Simulation summary

1. In₂GaSe₃, 2D slab: HSE06@PBE CBM depth below vacuum 3.85 eV